Calculated properties

r²SCAN+rVV10//rev-vdW-DF2 predicts that an adlayer of SiF on Si-terminated HfSi(210) (axes b < c < a) (1.07 nm² cell) (remark: not checked against measurements) has a mean formation energy per adsorbate (15.0 per nm², against HF(g), SiH4(g) and H2(g)) of -1.03 eV.
rev-vdW-DF2 gives Si adlayer on the Mo(110) surface (1.12 nm² cell) a mean formation energy per adsorbate (0.9 per nm², against SiH4(g) and H2(g)) of -1.16 eV, a mean formation energy per adsorbate (2.7 per nm², against SiH4(g) and H2(g)) of -1.22 eV, a mean formation energy per adsorbate (5.3 per nm², against SiH4(g) and H2(g)) of -1.16 eV, a mean formation energy per adsorbate (8.0 per nm², against SiH4(g) and H2(g)) of -1.07 eV, a mean formation energy per adsorbate (10.7 per nm², against SiH4(g) and H2(g)) of -1.05 eV and a mean formation energy per adsorbate (14.3 per nm², against SiH4(g) and H2(g)) of -0.95 eV.
r²SCAN+rVV10//rev-vdW-DF2 predicts that a layer of atomically adsorbed hydrogen on the Si termination of ZrSi2(021) (axis convention c < a < b) (0.92 nm² cell) (remark: not checked against measurements; at best metastable in rev-vdW-DF2) has a mean formation energy per adsorbate (21.8 per nm², against H2(g)) of -0.12 eV.
RPBE//rev-vdW-DF2 gives F/MoSi2(110) (atomic adlayer, tetragonal substrate, Mo/Si termination) (1.25 nm² cell) (remark: not checked against measurements; the surface itself rearranges; at best metastable in rev-vdW-DF2) a mean formation energy per adsorbate (11.2 per nm², against F2(g)) of -3.12 eV and a mean formation energy per adsorbate (13.6 per nm², against F2(g)) of -2.98 eV.
RPBE//rev-vdW-DF2 gives an adlayer of atomic Si on Si-terminated C49-TiSi2(021) (axes a < c < b) (1.36 nm² cell) (remark: not checked against measurements; at best metastable in rev-vdW-DF2) a mean formation energy per adsorbate (14.7 per nm², against SiH4(g) and H2(g)) of 0.06 eV and a mean formation energy per adsorbate (18.4 per nm², against SiH4(g) and H2(g)) of 0.24 eV.
RPBE//rev-vdW-DF2 predicts that a NH adlayer on the Si-terminated IrSi(011) surface (axes b < a < c) (1.57 nm² cell) (remark: not checked against measurements; lies above a mixture of thinner and denser layers in rev-vdW-DF2) has a mean formation energy per adsorbate (2.5 per nm², against NH3(g) and H2(g)) of 0.90 eV, a mean formation energy per adsorbate (5.1 per nm², against NH3(g) and H2(g)) of 0.83 eV and a mean formation energy per adsorbate (7.6 per nm², against NH3(g) and H2(g)) of 0.78 eV.
optB88-vdW//rev-vdW-DF2 gives CH3C adlayer on the Ru(10-11) surface (0.93 nm² cell) a mean formation energy per adsorbate (8.6 per nm², against CH4(g) and H2(g)) of 0.90 eV, a mean formation energy per adsorbate (9.7 per nm², against CH4(g) and H2(g)) of 1.10 eV and a mean formation energy per adsorbate (10.8 per nm², against CH4(g) and H2(g)) of 1.29 eV.
r²SCAN+rVV10//rev-vdW-DF2 gives NH-covered Al/Co-terminated CoAl(110) (0.91 nm² cell) (remark: not checked against measurements; the energy of spin polarization is rev-vdW-DF2's; the program warned about an electronic state; the slab's lower magnetic state isn't used) a mean formation energy per adsorbate (11.0 per nm², against NH3(g) and H2(g)) of -0.39 eV.
rev-vdW-DF2 gives the SiH/NiSi(010) adlayer (Ni/Si-terminated substrate, axes b < a < c) (1.16 nm² cell) (remark: not checked against measurements; lies above a mixture of thinner and denser layers in rev-vdW-DF2) a mean formation energy per adsorbate (3.5 per nm², against SiH4(g) and H2(g)) of -0.92 eV, a mean formation energy per adsorbate (8.7 per nm², against SiH4(g) and H2(g)) of -0.75 eV and a mean formation energy per adsorbate (10.4 per nm², against SiH4(g) and H2(g)) of -0.61 eV.
optB88-vdW//rev-vdW-DF2 predicts that an adlayer of CoCp on Si-terminated CoSi2(111) (1.49 nm² cell) (remark: not checked against measurements) has a mean formation energy per adsorbate (0.7 per nm², against Co(s), CH4(g) and H2(g)) of 4.15 eV, a mean formation energy per adsorbate (1.3 per nm², against Co(s), CH4(g) and H2(g)) of 4.22 eV, a mean formation energy per adsorbate (2.0 per nm², against Co(s), CH4(g) and H2(g)) of 4.30 eV, a mean formation energy per adsorbate (2.7 per nm², against Co(s), CH4(g) and H2(g)) of 4.36 eV, a mean formation energy per adsorbate (3.4 per nm², against Co(s), CH4(g) and H2(g)) of 4.90 eV and a mean formation energy per adsorbate (4.0 per nm², against Co(s), CH4(g) and H2(g)) of 5.23 eV.
rev-vdW-DF2 gives CH3O adlayer on the Rh(111) surface (1.01 nm² cell) a mean formation energy per adsorbate (7.9 per nm², against CH4(g), H2O(g) and H2(g)) of 1.06 eV, a mean formation energy per adsorbate (8.9 per nm², against CH4(g), H2O(g) and H2(g)) of 1.20 eV and a mean formation energy per adsorbate (9.9 per nm², against CH4(g), H2O(g) and H2(g)) of 1.39 eV.
r²SCAN+rVV10//rev-vdW-DF2 gives N/Ti-terminated TiN(100) with an adlayer of O atoms (1.07 nm² cell) (remark: not checked against measurements) a mean formation energy per adsorbate (0.9 per nm², against O2(g)) of -3.29 eV, a mean formation energy per adsorbate (3.7 per nm², against O2(g)) of -3.01 eV and a mean formation energy per adsorbate (5.6 per nm², against O2(g)) of -2.77 eV.
r²SCAN+rVV10//rev-vdW-DF2 predicts that SiF-covered Si-terminated NiSi2(111) (1.15 nm² cell) (remark: not checked against measurements) has a mean formation energy per adsorbate (0.9 per nm², against HF(g), SiH4(g) and H2(g)) of -1.00 eV, a mean formation energy per adsorbate (5.2 per nm², against HF(g), SiH4(g) and H2(g)) of -1.60 eV, a mean formation energy per adsorbate (7.8 per nm², against HF(g), SiH4(g) and H2(g)) of -1.39 eV, a mean formation energy per adsorbate (10.4 per nm², against HF(g), SiH4(g) and H2(g)) of -1.29 eV and a mean formation energy per adsorbate (12.2 per nm², against HF(g), SiH4(g) and H2(g)) of -1.11 eV.
rev-vdW-DF2 predicts that an adlayer of atomic N on N-terminated ε-TaN(10-11) (1.12 nm² cell) (remark: not checked against measurements; the surface itself rearranges; a forced packing, past saturation) has a mean formation energy per adsorbate (11.6 per nm², against N2(g)) of 0.45 eV.
r²SCAN+rVV10//rev-vdW-DF2 predicts that an adlayer of atomic Mo on Mo/N-terminated β-Mo2N(001) (1.08 nm² cell) (remark: not checked against measurements; the surface itself rearranges; lies above a mixture of thinner and denser layers in rev-vdW-DF2) has a mean formation energy per adsorbate (7.4 per nm², against Mo(s)) of 1.08 eV.
optB88-vdW//rev-vdW-DF2 gives an adlayer of IrCp on Ir(111) (1.61 nm² cell) (remark: not checked against measurements; a forced packing, past saturation) a mean formation energy per adsorbate (5.6 per nm², against Ir(s), CH4(g) and H2(g)) of 6.13 eV.
rev-vdW-DF2 predicts that NH adlayer on the Pt(111) surface (1.29 nm² cell) (remark: the surface itself rearranges; at best metastable in rev-vdW-DF2; lies above a mixture of thinner and denser layers in rev-vdW-DF2) has a mean formation energy per adsorbate (12.4 per nm², against NH3(g) and H2(g)) of 1.44 eV.
r²SCAN+rVV10//rev-vdW-DF2 gives NH-covered Al/Ni-terminated NiAl(110) (0.94 nm² cell) (remark: not checked against measurements; the surface itself rearranges; at best metastable in rev-vdW-DF2) a mean formation energy per adsorbate (13.8 per nm², against NH3(g) and H2(g)) of 0.01 eV.
optB88-vdW//rev-vdW-DF2 predicts that CHC-covered Al-terminated Al3Ta(110) (1.4 nm² cell) (remark: not checked against measurements; the surface itself rearranges; a forced packing, past saturation) has a mean formation energy per adsorbate (12.9 per nm², against CH4(g) and H2(g)) of 4.03 eV.
rev-vdW-DF2 predicts that H adatom overlayer on Al-terminated CuAl2(001) (θ phase) (1.46 nm² cell) (remark: not checked against measurements) has a mean formation energy per adsorbate (0.7 per nm², against H2(g)) of -0.09 eV, a mean formation energy per adsorbate (2.7 per nm², against H2(g)) of -0.11 eV, a mean formation energy per adsorbate (5.5 per nm², against H2(g)) of -0.11 eV, a mean formation energy per adsorbate (8.2 per nm², against H2(g)) of -0.11 eV, a mean formation energy per adsorbate (10.9 per nm², against H2(g)) of -0.11 eV and a mean formation energy per adsorbate (19.2 per nm², against H2(g)) of -0.06 eV.
r²SCAN+rVV10//rev-vdW-DF2 gives a layer of O adatoms on Si-terminated RhSi (011) (MnP-type, axes b < a < c) (1.58 nm² cell) (remark: not checked against measurements; the surface itself rearranges; may be far too high, as forms that rebuild the surface were set aside) a mean formation energy per adsorbate (8.8 per nm², against O2(g)) of -2.71 eV, a mean formation energy per adsorbate (10.1 per nm², against O2(g)) of -2.67 eV and a mean formation energy per adsorbate (13.9 per nm², against O2(g)) of -2.64 eV.
optB88-vdW//rev-vdW-DF2 predicts that an adlayer of N(CH3)2 on Al/Sc-terminated Al3Sc(111) (1.16 nm² cell) (remark: not checked against measurements; the surface itself rearranges) has a mean formation energy per adsorbate (6.0 per nm², against CH4(g), NH3(g) and H2(g)) of 1.44 eV.
RPBE//rev-vdW-DF2 predicts that an adlayer of N(CH3)2 on Si/Ti-terminated Ti5Si3(0001) (1.44 nm² cell) (remark: not checked against measurements; the surface itself rearranges; a forced packing, past saturation; its magnetic state may differ from rev-vdW-DF2's) has a mean formation energy per adsorbate (6.9 per nm², against CH4(g), NH3(g) and H2(g)) of 3.52 eV.
rev-vdW-DF2 predicts that an adsorbed Cp layer on the Si-terminated NbSi2(10-12) surface (2.05 nm² cell) (remark: not checked against measurements) has a mean formation energy per adsorbate (0.5 per nm², against CH4(g) and H2(g)) of 5.08 eV, a mean formation energy per adsorbate (1.0 per nm², against CH4(g) and H2(g)) of 5.11 eV, a mean formation energy per adsorbate (1.5 per nm², against CH4(g) and H2(g)) of 5.22 eV, a mean formation energy per adsorbate (2.0 per nm², against CH4(g) and H2(g)) of 5.29 eV, a mean formation energy per adsorbate (2.4 per nm², against CH4(g) and H2(g)) of 5.35 eV and a mean formation energy per adsorbate (3.4 per nm², against CH4(g) and H2(g)) of 5.44 eV.